Computed values

Ba2GaNbO6 in Fm-3m was studied in MACE-MPA-0 (machine-learned potential), where its polycrystalline shear modulus in the Voigt-Reuss-Hill approximation equals 75.19 GPa, its Young's modulus (Voigt–Reuss–Hill average) equals 191.4 GPa, its νH equals 0.273, its speed of sound (longitudinal, polycrystalline) equals 6.082 km/s, its transverse elastic wave velocity in the polycrystal equals 3.399 km/s and its θD from the mean sound velocity equals 471.9 K.

BaRu2Ga5 intermetallic in Immm ((001) biaxial strain, ε = +1%) was studied in r²SCAN, where its first-shell Ga bond distance (max.) equals 3.271 Å.

Mn2Ru2PtNi3 intermetallic in C2/m was studied in PBEsol+DMFT, where its largest persistent d-electron local moment in the paramagnet equals 3.421 μB and its maximum equal-time d-shell moment equals 3.611 μB.

Within PET-OMat-S (machine-learned potential), SnGe4Si7 in Cm is found to have a formation energy per atom of 0.07 eV atom⁻¹.